Crystal & Space group & Method & Energy above the hull (EAH) [meV/atom] & Crystal binding energy relative to isolated atoms [eV atom⁻¹] & Mass density [g/cc] \\
\hline
Ba3Ca3Mn2N8 & P212121 & r²SCAN & 0.0 & 4.50 & 4.70 \\